{"formula": "3C-silicon carbide", "case": "Ca_Si defect", "xc": "HSE", "remark": "a charge may not be stable; a further charge may be stable", "highest thermodynamically stable charge state [e]": 1}